We ran DFT-r2SCAN on the Va_In⁰ defect in indium monoselenide (InSe) [I4/mmm] (In-rich limit) and found that its energy of formation is 1.98 eV.

When the (01-12) surface of Zr5C3As2 [R-3m] is calculated with DFT-r2SCAN, the electron work function is 4.06 eV.

When ZrAu2 [I4/mmm] is calculated with r²SCAN+rVV10 (remark: the magnetic order is undecided), the largest local moment is 0.21 Bohr magnetons, the saturation magnetization is 0.00 T, the spin polarization ratio at the Fermi energy (absolute value) is 0.00 % and the magnetic energy difference ΔE = E_other − E_FM (lowest-energy other order) is -1 meV per magnetic atom.

We ran RPBE on the (01-12) surface plane of In3Te2 [R-3m] and found that its electron work function is 4.14 eV.